At the HSE06 level, WSr₂BaN₄ [Pbca, orthorhombic] shows a theoretical E_g (direct) of 3.38 eV, a theoretical band gap with SOC of 3.38 eV and a theoretical direct gap E_g,dir with spin-orbit coupling included of 3.38 eV.

According to r2SCAN+U+rVV10, HgCuTl₂Cl₆ [C2/m, monoclinic] has a theoretical E_g (direct) of 1.40 eV and a theoretical band gap with SOC of 1.18 eV.

According to GW (G₀W₀@r2SCAN), GaCdAsS [R3m, rhombohedral] has a theoretical E_g (direct) of 1.54 eV, a quasi-particle pole strength at the valence band top of 0.77, a quasi-particle pole strength at the conduction band bottom of 0.79, a theoretical band gap with SOC of 1.45 eV and a theoretical direct gap E_g,dir with spin-orbit coupling included of 1.45 eV.

According to HSE06, ZrAgRbTe₂S [P2₁/m, monoclinic] has a theoretical E_g (direct) of 0.68 eV, a theoretical band gap with SOC of 0.52 eV and a theoretical direct gap E_g,dir with spin-orbit coupling included of 0.64 eV.

At the r2SCAN+U level, CrLaSeO₆ [P3̄1c, trigonal] shows a theoretical E_g (direct) of 2.57 eV.

At the HSE06 level, C₆H₂₁BN₃P [Cc, monoclinic] shows a theoretical E_g (direct) of 6.22 eV and a theoretical band gap with SOC of 6.17 eV.

According to HSE06, BaZnV2O7 [P21/c] has a theoretical E_g (direct) of 4.74 eV and a theoretical band gap with SOC of 4.74 eV.

At the HSE06 level, Rb2TlIrO4 [I-4m2] shows a theoretical E_g (direct) of 1.75 eV.

At the HSE06 level, CuGa5Te8 [C2] shows a theoretical E_g (direct) of 0.83 eV, a theoretical band gap with SOC of 0.62 eV and a theoretical direct gap E_g,dir with spin-orbit coupling included of 0.62 eV.

According to HSE06, Mo₂CeO₈ [P3̄m1, trigonal] has a theoretical E_g (direct) of 3.69 eV, a theoretical band gap with SOC of 3.49 eV and a theoretical direct gap E_g,dir with spin-orbit coupling included of 3.50 eV.

At the HSE06 level, K5ClF4 [R-3m] shows a theoretical E_g (direct) of 6.06 eV and a theoretical band gap with SOC of 6.02 eV.

At the HSE06 level, Cs2LaPuSe4 [P2/m] shows a theoretical E_g (direct) of 2.08 eV.

According to r2SCAN+rVV10, BiAcCs₂S₄ [P2/m, monoclinic] has a theoretical E_g (direct) of 2.47 eV and a theoretical band gap with SOC of 1.71 eV.

At the HSE06 level, C₆H₁₈Cl₂CoN₁₈O₄ [P1, triclinic] shows a theoretical E_g (direct) of 4.15 eV.

At the HSE06 level, Fe₂CdF₆ [P4₂/mnm, tetragonal] shows a theoretical E_g (direct) of 2.56 eV.

At the HSE06 level, LiPb2YSe4 [P2/m] shows a theoretical E_g (direct) of 1.59 eV, a theoretical band gap with SOC of 1.16 eV and a theoretical direct gap E_g,dir with spin-orbit coupling included of 1.16 eV.